Crystal & Symmetry & System & Functional & Workfunction [eV] \\
\hline
SrZn2Sn2 & P21/m & (11-2) surface, ending in ZnSn over Zn & r2SCAN meta-GGA & 4.0 \\
orthorhombic Co$_2$Ni & No. 63 & (100)-oriented surface, outermost layer Co, subsurface Co & r2SCAN meta-GGA & 4.5 \\